- CsHfZrTi4GaSi9Te2 [Pmmm]: r²SCAN+rVV10 shear modulus 74 GPa, Young's modulus 178 GPa
- Li2Sr2Mg2SiTe3 [Pm]: r2SCAN meta-GGA shear modulus 24 GPa, Young's modulus 59 GPa
- SrCa3Ni13 [R3m]: r2SCAN meta-GGA shear modulus 37 GPa, Young's modulus 97 GPa
- Zr13Hg6N8 [P-3m1]: DFT (PBEsol) shear modulus 77 GPa, Young's modulus 199 GPa